Calculated properties

| compound | symmetry | case | method | remark | result | measured |
|---|---|---|---|---|---|---|
| scheelite-type BaMoO₄ | I4₁/a | gadolinium incorporated on the molybdenum sublattice (GdMo), 1 of 4 replaced | HSE | doubtful | theoretical widest gap near the Fermi level 2.227 eV | undoped BaMoO4 (scheelite, I41/a): optical gap = 4.3 eV (powder, solid-state synthesis at 900 C, crystallite size 154 nm, UV-Vis absorption) |
| ordered Ga₀.₆Al₀.₄P | C2 | (1 0 0) surface, 8.6 Å thin film | LDA | - | electron affinity 3.7 eV | - |
| La₆NiSn₂ | Fm3̄m | (1 1 1) surface, 5.9 Å thin film | HSE | - | theoretical band gap 0.0 eV | - |
| WSnS3Te | Imm2 | (010) surface, 8.7 Å film | vdW-DF2 | - | ionization potential 4.8 eV | - |
| Ir₂PdZn₄ | I4/mmm | copper incorporated on the palladium sublattice (CuPd), 1 of 4 replaced | HISS | - | density of states within about 0.4 eV of the Fermi level 0.175 states/eV per atom | - |
| In6P4SbAs | C222 | - | GFN1-xTB (tight binding) | - | transverse speed of sound in a polycrystal 1.746 km/s; elastic Debye temperature 193.6 K | - |
| YMn3Al2Ga2O12 | C2/m | - | HSE | not the ground state | theoretical band gap 4.5 eV | - |
| IrIn₂ | I4/mcm | (1 0 1) surface, 12.8 Å thin film | GAM | - | theoretical band gap 0.0 eV | - |
| H₆CoN₂Cl₂ | Imma | neutral nitrogen antisite on the chlorine site (NCl), 44-site supercell, all Δμ = 0 relative to the elemental phases | MS-PBEl | doubtful: it includes the strain energy of another functional's geometry | formation energy 3.8 eV | - |
| CoNiGe | Pmc2₁ | - | LDA | - | density of states within about 0.4 eV of the Fermi level 0.834 states/eV per atom | - |
| Li2RaSiS4 | I-42m | - | mTASK | - | theoretical widest gap near the Fermi level 4.943 eV; theoretical gap between filled and empty levels 4.943 eV | - |
| MgTaIr2 | P4/mmm | neutral Ta-on-Mg antisite, 32-atom cell | r²SCAN | - | mean outward shift of the defect site's first shell of neighbours -0.030 Å; largest shift of a host atom 0.077 Å | - |
| Ta₃TiC₄ | R3̄m | (112̄0) surface, 7.8 Å thin film | r²SCAN | - | work function 3.9 eV | - |
| VWRhPt | Pmmm | tantalum incorporated on the tungsten sublattice (Ta_W), 1 of 8 replaced | r²SCAN | - | lattice constant a 3.804 Å; lattice constant b 3.859 Å; lattice constant c 3.912 Å; mean distance from the doped site to its 12 nearest neighbours 2.754 Å; change in volume per atom 0.431 % | - |
| BaSr₂TiAl₂O₉ | P3̄m1 | - | r²SCAN | - | formation energy -3.1 eV/atom | - |
| MgCuP | P-62m | (10-10) surface, 21.7 Å film | r2SCAN+rVV10 | - | ionization potential 3.0 eV | - |
| face-centered cubic Pd | - | tantalum on a lattice site (TaPd), Ta doping level: 3.7% | HSE | - | density of states within about 0.4 eV of the Fermi level 1.090 states/eV per atom | - |
| RbAmCO₅ | P6₃/mmc | neutral carbon vacancy (VC), 48-atom supercell | N12 | doubtful | density of states within about 0.4 eV of the Fermi level 0.318 states/eV per atom; spin polarisation near the Fermi level 98.49 % | - |
| Zn₂NI | Pnma | (0 0 1) surface, 11.8 Å thin film | HSE | - | mean distance to the nearest neighbour 2.124 Å; distance between the film's outermost nuclei 10.26 Å; shortest distance between two atoms 1.836 Å | - |
| AuAlClBr₃ | P1 | two-dimensional (2D) nanosheet, 2-layer stack | rVV10 | doubtful | ionization potential 6.5 eV | - |
| PtNi2Ga | I-4m2 | neutral Ga-on-Pt antisite, 32-atom cell, from the pure elements | r²SCAN | - | formation energy 0.0 eV | - |
| Zr2FePtSbAs | Cc | - | HSE | - | theoretical band gap 1.6 eV | - |
| FeBi₂HfO₆ | P2₁/c | (0 1 0) surface, 9.0 Å thin film | r2SCAN+rVV10 | - | magnetic moment 0.4 μB/atom | - |
| Pt₃NiCuAl₃ | R3 | neutral platinum antisite on the nickel site (PtNi), 32-atom supercell | SG4 | - | density of states within about 0.4 eV of the Fermi level 0.417 states/eV per atom | - |